First-principles data

r²SCAN run on Au2Ni3La in P6/mmm, No. 191 finished: mean atomic volume = 16.9 Å^3/atom
r²SCAN run on Ba5YO6 in C2/m finished: compression modulus = 82 GPa
r2SCAN+rVV10 run on RbSb2 in C2/m, No. 12 finished: G = 9.4 GPa, Young's modulus E = 24.0 GPa, Poisson's ratio = 0.28, volumetric mass density = 4.55 g/cm3, inverse volume compressibility = 18.1 GPa, universal anisotropy index (5G_V/G_R + K_V/K_R − 6) = 1.0
r²SCAN run on ZrPtCuIn in F-43m finished: 4d-projected local density of states at the Fermi level per eV per zirconium atom = 0.70, 5d-projected local density of states at the Fermi level per eV per platinum atom = 0.17, 3d-projected local density of states at the Fermi level per eV per copper atom = 0.14, 5s-projected local density of states at the Fermi level per eV per indium atom = 0.011, 5p-projected local density of states at the Fermi level per eV per indium atom = 0.23